First-principles data

Crystal; Space group; Theory; Result; lab value
Fe3Cu5; P2/m; MACE-MPA-0 (machine-learned potential); formation energy 0.2 eV/atom; -
CdGeP2 (cadmium germanium phosphide); P-4m2; DFT-r2SCAN; "density 4.556 g/cc; average nearest-neighbor distance ⟨d_NN⟩ 2.410 Å; unit-cell edge length a 3.888 Å; c-axis lattice parameter 5.955 Å; mean bond length between the Ge site and its 4 nearest neighbours 2.369 Å"; CdGeP2 (chalcopyrite, I-42d): density = 4.48 g/cm³
NaIn3As2S2; P-4m2; PET-MAD-S 1.6 (machine-learned potential); atomic volume 28 Å3/atom; -
ordered Hf1.5Ti0.5Cu3; Amm2; DFT-PBEsol; net magnetization 0.1 μ_B/atom; -